Calculated properties

optPBE-vdW run on LaAgN (P4/nmm) finished: computed band gap = 0.00 eV
PBEsol run on BaCaSn (P4/nmm) (remark: doubtful: the gap is so narrow that the bands may be crossed or inverted) finished: computed band gap = 0.07 eV
DD-RSH-CAM run on chalcopyrite ZnSiP2 (I-42d), +1% biaxial strain in the (001) plane finished: computed band gap = 1.85 eV [measured: unstrained ZnSiP2 (chalcopyrite, I-42d): band gap 2.07 eV (298 K, pseudodirect, possibly indirect)]
rMGGAC run on CsKNaSb (P-3m1), -1.5% uniaxial strain along [11-20] finished: computed band gap = 1.29 eV
GLLB-SC run on SiAsS (P-1), +1.2% uniaxial strain along [100] finished: computed band gap = 2.21 eV
HSE06 run on Ca2AsP3N8 (P1) finished: computed band gap = 4.50 eV
DD-r2SCANH run on GaAlInB2N5 (Cm), -2.4% biaxial strain in the (001) plane, other dimensions held finished: computed band gap = 3.86 eV
HSEsol run on ordered Ti0.75Zr0.25 (Cmmm), on the lattice of Sc3Zr finished: computed band gap = 0.00 eV [measured: unstrained Ti0.75Zr0.25 (alloy, α (hcp), P63/mmc): band gap 0 eV (a metal, no gap)]